Q: What does SevenNet-0 (machine-learned potential) give for Y$_4$Ag$_2$ZnGa (R$\bar{3}$m)?
A: The average volume per atom is 23.8 A^3/atom.